Computed values

Ga4Al2P5Sb [P1], neutral Sb on the Ga site (SbGa) (site 2 of 4), 24-atom cell by PBEsol => average displacement of first-nearest-neighbor atoms away from the defect site 0.216 Å, greatest distance moved by any host atom 0.441 Å